{"formula": "YInO3", "sg": "P63cm", "case": "Ru substituting for In, 1 in 6", "xc": "r2SCAN+D3(BJ)-ATM", "remark": "doubtful: it includes the strain energy of another functional's geometry", "substitution energy [eV]": 3.5}
{"formula": "CHf4N", "sg": "Cmmm, #65", "case": "W atom occupying a Hf lattice site (next to 2 C and 1 N), 1 of 16 replaced", "xc": "LAK", "remark": "doubtful: it includes the strain energy of another functional's geometry", "substitution energy [eV]": 1.2}
{"formula": "LaMg2Zn3", "sg": "P6/mmm, #191", "case": "Cd atom occupying a Mg lattice site, 1 of 12 replaced", "xc": "r2SCAN+SOC", "remark": "doubtful: it includes the strain energy of another functional's geometry", "substitution energy [eV]": -0.1}
{"formula": "La3SnO3", "sg": "C2/m", "case": "Ga substituting for Sn, 1 in 4", "xc": "GAM", "remark": "doubtful: it includes the strain energy of another functional's geometry", "substitution energy [eV]": 0.5}